PBEsol gives the (11-20) surface of HfSn (R-3m) (9.6 Å film) a mean distance to the nearest neighbour of 2.957 Å, a distance between the film's outermost nuclei of 8.061 Å and a shortest distance between two atoms of 2.864 Å. LDA predicts that the (11-20) surface of YSc2AlN4 (R3m) (4.7 Å slab) has a mean distance to the nearest neighbour of 1.985 Å, a distance between the film's outermost nuclei of 3.911 Å and a shortest distance between two atoms of 1.777 Å. PBEsol predicts that the (110) surface of Ru2FePb (Fm-3m) (6.6 Å slab) has a mean distance to the nearest neighbour of 2.585 Å, a distance between the film's outermost nuclei of 5.304 Å and a shortest distance between two atoms of 2.506 Å. PBE gives the (110) surface of face-centered cubic Ag (8.8 Å slab) a mean distance to the nearest neighbour of 2.870 Å, a distance between the film's outermost nuclei of 7.163 Å and a shortest distance between two atoms of 2.868 Å. PBE predicts that the (11-20) surface of FePd (R-3m) (9.5 Å slab) has a mean distance to the nearest neighbour of 2.580 Å, a distance between the film's outermost nuclei of 8.161 Å and a shortest distance between two atoms of 2.448 Å. PBEsol gives the (010) surface of IrPtGeSi (P2_1/m) (5.4 Å slab) a mean distance to the nearest neighbour of 2.379 Å, a distance between the film's outermost nuclei of 3.686 Å and a shortest distance between two atoms of 2.333 Å. PBEsol predicts that the (100) surface of Co2NiSi6 (Immm) (7.5 Å slab) has a mean distance to the nearest neighbour of 2.298 Å, a distance between the film's outermost nuclei of 5.800 Å and a shortest distance between two atoms of 2.271 Å. PBE predicts that the (100) surface of TaGa3 (I4/mmm) (5.8 Å film) has a mean distance to the nearest neighbour of 2.729 Å, a distance between the film's outermost nuclei of 3.990 Å and a shortest distance between two atoms of 2.605 Å. PBEsol gives the (110) surface of TiNb (I4_1/amd) (4.6 Å slab) a mean distance to the nearest neighbour of 2.594 Å, a distance between the film's outermost nuclei of 2.093 Å and a shortest distance between two atoms of 2.582 Å. PBE+D3(BJ) gives a two-dimensional (2D) nanosheet of ε-GaSe (2-layer) a mean distance to the nearest neighbour of 2.462 Å, a height between the outermost atoms of 12.76 Å and a mean spacing of the layers of 7.947 Å. PBEsol gives the (100) surface of Pb3Cd2Te5 (C2/m) (6.4 Å slab) a mean distance to the nearest neighbour of 2.870 Å, a distance between the film's outermost nuclei of 5.305 Å and a shortest distance between two atoms of 2.695 Å. PBE predicts that the (110) surface of L10 NiZn (P4/mmm) (7.7 Å slab) has a mean distance to the nearest neighbour of 2.487 Å, a distance between the film's outermost nuclei of 5.938 Å and a shortest distance between two atoms of 2.447 Å. PBE predicts that the (001) surface of MnNi2Ge2 (Cmcm) (14.9 Å film) has a mean distance to the nearest neighbour of 2.390 Å, a distance between the film's outermost nuclei of 12.92 Å and a shortest distance between two atoms of 2.324 Å. PBEsol predicts that the (11-20) surface of HgZnTe2 (R3m) (6.7 Å film) has a mean distance to the nearest neighbour of 2.643 Å, a distance between the film's outermost nuclei of 5.008 Å and a shortest distance between two atoms of 2.584 Å. PBEsol gives the (001) surface of IrCoGe2 (P2_1) (4.8 Å slab) a mean distance to the nearest neighbour of 2.367 Å, a distance between the film's outermost nuclei of 3.023 Å and a shortest distance between two atoms of 2.355 Å. PBEsol gives the (010) surface of bismite (Bi2O3) (12.1 Å slab) a mean distance to the nearest neighbour of 2.143 Å, a distance between the film's outermost nuclei of 11.33 Å and a shortest distance between two atoms of 2.104 Å. PBE+D3(BJ) gives a two-dimensional (2D) nanosheet of MoReS4 (Pm) (layer number N = 1) a mean distance to the nearest neighbour of 2.389 Å, a height between the outermost atoms of 3.305 Å, a lattice constant a of 3.100 Å and a lattice constant b of 5.493 Å. PBE predicts that the (10-10) surface of TiCrC2 (R-3m) (5.1 Å slab) (remark: doubtful) has a mean distance to the nearest neighbour of 1.905 Å, a distance between the film's outermost nuclei of 4.521 Å and a shortest distance between two atoms of 1.778 Å. PBEsol predicts that the (11-20) surface of AlCu (P-6m2) (4.1 Å slab) has a mean distance to the nearest neighbour of 2.444 Å, a distance between the film's outermost nuclei of 2.869 Å and a shortest distance between two atoms of 2.385 Å. PBEsol predicts that the (010) surface of CSi7 (Cm) (3.6 Å slab) has a mean distance to the nearest neighbour of 2.040 Å, a distance between the film's outermost nuclei of 2.993 Å and a shortest distance between two atoms of 1.788 Å. PBE gives the (11-20) surface of Pb4S3Se (R-3m) (6.4 Å slab) a mean distance to the nearest neighbour of 2.769 Å, a distance between the film's outermost nuclei of 4.255 Å and a shortest distance between two atoms of 2.678 Å. PBEsol gives the (110) surface of monoclinic GaAlO3 (5.8 Å slab) a mean distance to the nearest neighbour of 1.802 Å, a distance between the film's outermost nuclei of 4.934 Å and a shortest distance between two atoms of 1.773 Å. PBE gives the (11-20) surface of Zn3GeO4 (R3m) (5.1 Å slab) a mean distance to the nearest neighbour of 1.899 Å, a distance between the film's outermost nuclei of 4.048 Å and a shortest distance between two atoms of 1.816 Å. r²SCAN+rVV10 predicts that a two-dimensional (2D) nanosheet of α-SnO (P4/nmm) (2-layer) has a mean distance to the nearest neighbour of 2.221 Å, a height between the outermost atoms of 7.183 Å and a mean spacing of the layers of 4.842 Å. PBEsol predicts that the (11-20) surface of LiNbS3 (R-3) (12.3 Å slab) has a mean distance to the nearest neighbour of 2.344 Å, a distance between the film's outermost nuclei of 12.23 Å and a shortest distance between two atoms of 2.207 Å. PBEsol predicts that the (11-20) surface of PtCoSi4 (R-3m) (3.9 Å slab) has a mean distance to the nearest neighbour of 2.281 Å, a distance between the film's outermost nuclei of 1.981 Å and a shortest distance between two atoms of 2.237 Å. LDA gives the (11-20) surface of alpha-NaFeO2-type SrHfN2 (4.9 Å slab) a mean distance to the nearest neighbour of 2.232 Å, a distance between the film's outermost nuclei of 3.776 Å and a shortest distance between two atoms of 2.071 Å. PBEsol predicts that the (010) surface of TaNbAsP (Imm2) (8.5 Å film) has a mean distance to the nearest neighbour of 2.510 Å, a distance between the film's outermost nuclei of 7.054 Å and a shortest distance between two atoms of 2.459 Å. PBEsol gives the (11-20) surface of TiTaSi2 (P-6m2) (5.8 Å slab) a mean distance to the nearest neighbour of 2.520 Å, a distance between the film's outermost nuclei of 4.424 Å and a shortest distance between two atoms of 2.498 Å. PBEsol gives the (010) surface of Hf3Zr3SiC2N3 (Cm) (15.0 Å film) a mean distance to the nearest neighbour of 2.207 Å, a distance between the film's outermost nuclei of 13.39 Å and a shortest distance between two atoms of 2.108 Å. PBEsol predicts that the (111) surface of L12 PtNi3 (4.2 Å slab) has a mean distance to the nearest neighbour of 2.476 Å, a distance between the film's outermost nuclei of 2.072 Å and a shortest distance between two atoms of 2.458 Å. PBEsol gives the (11-20) surface of Li4NCl (R-3m) (3.6 Å slab) a mean distance to the nearest neighbour of 1.953 Å, a distance between the film's outermost nuclei of 2.126 Å and a shortest distance between two atoms of 1.866 Å.